DFT results

molybdenum nitride (Mo5N8) (Cmcm), (001) facet, slab: large by DFT-r2SCAN -> hydrogen adsorption energy calculated with the r²SCAN functional -1.41 eV
(001) VCr2InK2S8 surface (C2/m), slab: large by DFT-r2SCAN -> hydrogen adsorption energy calculated with the r²SCAN functional -0.27 eV, OH adsorption energy (r2SCAN) 0.68 eV, r²SCAN adsorption energy difference ΔE_H − ΔE_OH -0.95 eV
Ni4Pt5 intermetallic (C2/m), (11-3) facet by DFT-r2SCAN -> hydrogen adsorption energy calculated with the r²SCAN functional -0.54 eV, CO adsorption energy (r2SCAN) -1.68 eV, r²SCAN adsorption energy difference ΔE_H − ΔE_CO 1.14 eV
Ni45IrTe32 (Pm), (001) surface, slab: large by DFT-r2SCAN -> hydrogen adsorption energy calculated with the r²SCAN functional -0.46 eV, sulfur adsorption energy calculated with the r²SCAN functional 0.47 eV, E_ads(H) − E_ads(S) (r2SCAN) -0.93 eV
CuTl2Pb2 (P4bm), (001) surface, slab: large by DFT-r2SCAN -> hydrogen adsorption energy calculated with the r²SCAN functional 0.49 eV
(0001) SnInCdNi9N3 surface (P3m1), slab: large by DFT-r2SCAN -> hydrogen adsorption energy calculated with the r²SCAN functional -1.27 eV
(001) Al6ZnAu3Pd6Ni2 surface (Cm), slab: large by DFT-r2SCAN -> hydrogen adsorption energy calculated with the r²SCAN functional 0.06 eV, oxygen adsorption energy calculated with the r²SCAN functional 1.70 eV, E_ads(H) − E_ads(O) (r2SCAN) -1.64 eV
(001) PbTl15Au31NiSb4P28 surface (Pm), slab: large by DFT-r2SCAN -> hydrogen adsorption energy calculated with the r²SCAN functional 0.33 eV
BaCu3 intermetallic (R-3m), (0001) facet, slab: large by DFT-r2SCAN -> hydrogen adsorption energy calculated with the r²SCAN functional -0.51 eV, CH3 adsorption energy (r2SCAN) 0.16 eV, r²SCAN adsorption energy difference ΔE_H − ΔE_CH3 -0.67 eV
Pd7Bi8 (P-3m1), (10-10) surface, slab: large by DFT-r2SCAN -> hydrogen adsorption energy calculated with the r²SCAN functional -0.05 eV, CO adsorption energy (r2SCAN) -0.90 eV, r²SCAN adsorption energy difference ΔE_H − ΔE_CO 0.85 eV
HfPt6Ag (R-3m), (0001) surface, slab: large by DFT-r2SCAN -> hydrogen adsorption energy calculated with the r²SCAN functional -0.58 eV, OH adsorption energy (r2SCAN) 0.47 eV, r²SCAN adsorption energy difference ΔE_H − ΔE_OH -1.05 eV
CaPdIn2 intermetallic (Cmcm), (111) facet by DFT-r2SCAN -> hydrogen adsorption energy calculated with the r²SCAN functional -0.15 eV, CO adsorption energy (r2SCAN) -0.68 eV, r²SCAN adsorption energy difference ΔE_H − ΔE_CO 0.53 eV
TiSiS (P4/nmm), (001) surface, slab: large by DFT-r2SCAN -> hydrogen adsorption energy calculated with the r²SCAN functional 0.47 eV
Pt3ZnGa2 intermetallic (P4/mmm), (103) facet, slab: large by DFT-r2SCAN -> hydrogen adsorption energy calculated with the r²SCAN functional -0.19 eV, CH3 adsorption energy (r2SCAN) 0.77 eV, r²SCAN adsorption energy difference ΔE_H − ΔE_CH3 -0.96 eV
(001) In23SnGeBi23 surface (Pm), slab: large by DFT-r2SCAN -> hydrogen adsorption energy calculated with the r²SCAN functional 0.46 eV, chlorine adsorption energy calculated with the r²SCAN functional -0.29 eV, E_ads(H) − E_ads(Cl) (r2SCAN) 0.75 eV
yttrium zirconium nitride (YZrN2) (P4/nmm), (001) facet, slab: large by DFT-r2SCAN -> hydrogen adsorption energy calculated with the r²SCAN functional -0.16 eV